Calculations on chalcopyrite TlCuSe2 with HSEsol yield a calculated band gap E_g of 0.00 eV.

Calculations on monoclinic K3Ta2AsS11 (space group Cc) (using the r²SCAN-relaxed structure) with G0W0@PBE yield a calculated band gap E_g of 3.12 eV. Experimentally, it has an optical gap of 2.21 eV (powder, electronic absorption spectroscopy).